PBEsol gives the (11-20) surface of CoPdGe2Si2 (R3m) (7.9 Å film) a surface energy of 1.22 J/m2.
PET-OMat-S (machine-learned potential) predicts that a (010) slab of orthorhombic HfCoSi (hafnium cobalt silicide) (Pnma) (3.8-Å-thick slab) has a surface energy of 2.25 J/m2.
PET-MAD-S 1.6 (machine-learned potential) predicts that a (010)-oriented triclinic Ti-Ta-Nb compound Ti2Ta4Nb surface (P-1) (6.1-Å-thick slab) has a surface energy of 2.64 J/m2.
optB86b-vdW predicts that a (010)-oriented monoclinic Bi3AsSe3 surface (P2_1/m) (10.5-Å-thick slab) (remark: doubtful: it includes the strain energy of another functional's geometry) has a surface energy of 0.57 J/m2.
PBEsol predicts that a (110) slab of cubic KNa2P (potassium sodium phosphide) (Fm-3m) (7.6-Å-thick slab) has a surface energy of 0.46 J/m2.
MACE-MPA-0 (machine-learned potential) gives the (11-20) surface of ZrNbW2N4 (P-6m2) (5.9 Å film) a surface energy of 1.40 J/m2.
SevenNet-l3i5 (machine-learned potential) predicts that a (100)-oriented tetragonal V-Fe-Pt-Pd compound VFePtPd surface (I-4m2) (5.6-Å-thick slab) has a surface energy of 1.75 J/m2.
r²SCAN+D3(BJ)-ATM predicts that a (100)-oriented orthorhombic NbSiC2 surface (Pmn2_1) (6.3-Å-thick slab) has a surface energy of 2.17 J/m2.
HSE06 predicts that a (001)-oriented monoclinic Pd-Au-Sn compound Pd3AuSn surface (C2/c) (4.6-Å-thick slab) (remark: doubtful: it includes the strain energy of another functional's geometry) has a surface energy of 1.04 J/m2.
PBEsol predicts that a (110)-oriented L21 CeCu2In surface (7.0-Å-thick slab) has a surface energy of 1.30 J/m2.
r2SCAN gives a (10-10)-oriented hexagonal Cr3Fe3GeAs2 surface (P-62m) (15.3-Å-thick slab) (remark: doubtful) a surface energy of 1.31 J/m2.
PBEsol predicts that the (010) surface of Al5NAs4 (Cm) (3.8 Å film) has a surface energy of 0.59 J/m2.
r2SCAN gives a (10-10) slab of trigonal ScZr2N3 (scandium zirconium nitride) (P-3m1) (8.3-Å-thick slab) a surface energy of 3.15 J/m2.
r²SCAN+D3(BJ) gives the (110) surface of HfNbIn (I4mm) (22.6 Å film) a surface energy of 2.10 J/m2.
r2SCAN predicts that a (100)-oriented tetragonal Zr-Mo compound ZrMo4 surface (I4/m) (14.3-Å-thick slab) has a surface energy of 2.67 J/m2.
PBEsol predicts that a (100) slab of orthorhombic Mg2CdZn2Se5 (magnesium cadmium zinc selenide) (Imm2) (6.2-Å-thick slab) has a surface energy of 0.45 J/m2.
PET-OMat-S (machine-learned potential) predicts that a (11-20)-oriented rhombohedral Mg-Y-Pd-Al compound Mg2YPd4Al surface (R-3m) (9.0-Å-thick slab) has a surface energy of 0.97 J/m2.
WC predicts that the (100) surface of CaCuAl (Pnma) (10.5 Å film) (remark: doubtful: it includes the strain energy of another functional's geometry) has a surface energy of 1.28 J/m2.
vdW-DF3-opt1 gives a (001)-oriented tetragonal Ta-Cu compound TaCu surface (P4/nmm) (15.1-Å-thick slab) (remark: doubtful: it includes the strain energy of another functional's geometry) a surface energy of 3.38 J/m2.
PET-MAD-S 1.6 (machine-learned potential) gives a (10-10)-oriented rhombohedral Ba2NF surface (R-3m) (5.7-Å-thick slab) a surface energy of 0.63 J/m2.
MEAM (force field) predicts that a (001)-oriented monoclinic Fe-Co-Ni compound Fe3Co2Ni7 surface (C2) (6.0-Å-thick slab) has a surface energy of 1.92 J/m2.
HISS gives a (110) slab of monoclinic BaAg3Sb2 (barium silver antimonide) (C2/m) (13.2-Å-thick slab) (remark: doubtful: it includes the strain energy of another functional's geometry) a surface energy of 0.56 J/m2.
r2SCAN gives a (110)-oriented tetragonal Zr-Mn-Cu compound Zr2MnCu surface (P4/mmm) (9.0-Å-thick slab) a surface energy of 1.89 J/m2.
BLYP gives a (110) slab of tetragonal CdSn3Se4 (cadmium tin selenide) (P4/mmm) (14.7-Å-thick slab) (remark: doubtful: it includes the strain energy of another functional's geometry) a surface energy of 0.12 J/m2.
MS-PBEl gives a (11-20)-oriented rhombohedral KInSbH surface (R3m) (11.3-Å-thick slab) (remark: doubtful: it includes the strain energy of another functional's geometry) a surface energy of 0.34 J/m2.
PET-OMAD-S (machine-learned potential) gives a (001)-oriented orthorhombic Sc-Zr-Bi compound ScZr2Bi surface (Cmcm) (4.3-Å-thick slab) a surface energy of 1.24 J/m2.
SG4 predicts that a (110)-oriented tetragonal Ti-Mo-Ni compound Ti3MoNi2 surface (P4/mmm) (6.6-Å-thick slab) (remark: doubtful: it includes the strain energy of another functional's geometry) has a surface energy of 2.31 J/m2.
SevenNet-l3i5 (machine-learned potential) gives a (100) slab of tetragonal EuNiGe3 (europium nickel germanide) (I4mm) (4.3-Å-thick slab) a surface energy of 0.67 J/m2.
mBEEF gives a (100)-oriented tetragonal ZrPS surface (P4/nmm) (3.6-Å-thick slab) (remark: doubtful: it includes the strain energy of another functional's geometry) a surface energy of 0.57 J/m2.
PET-MAD-S 1.6 (machine-learned potential) predicts that the (001) surface of Ta3Mo4 (I4/mmm) (11.2 Å film) has a surface energy of 3.73 J/m2.
PBEsol gives a (100) slab of monoclinic RbSnCl3 (rubidium tin chloride) (P2_1/m) (22.0-Å-thick slab) a surface energy of 0.13 J/m2.
PBEsol predicts that a (110)-oriented monoclinic Ti8C3N2 surface (C2/m) (10.2-Å-thick slab) has a surface energy of 2.63 J/m2.